Simulation summary

## FeNiTeO6 (space group #102)
r2SCAN+U results
root mean square atomic displacement (Ni, ∥ c, 298 K): 0.053 angstrom
Ni RMS displacement ⊥ c at 298 K: 0.060 angstrom
root mean square atomic displacement (Fe, ∥ c, 298 K): 0.056 angstrom
Fe RMS displacement ⊥ c at 298 K: 0.068 angstrom
root mean square atomic displacement (Te, ∥ c, 298 K): 0.049 angstrom
Te RMS displacement ⊥ c at 298 K: 0.055 angstrom

## YbTaO4 (ytterbium orthotantalate) (space group #13)
r²SCAN results
nearest-neighbour bond length d(Ta–O): 1.87 angstrom
nearest-neighbour bond length d(Yb–O): 2.26 angstrom

## 2H delafossite copper(I) ferrite, at 300 kelvin
r2SCAN+U results
frequency at which the normalised accumulated lattice thermal conductivity for 100 nm crystallites reaches 50%: 119 1/cm
frequency at which the normalised accumulated lattice thermal conductivity for 100 nm crystallites reaches 90%: 260 1/cm

## Cr2TeO6 (space group P42/mnm)
r2SCAN+U results
nearest-neighbour bond length d(Te–O): 1.93 angstrom
nearest-neighbour bond length d(Cr–O): 1.97 angstrom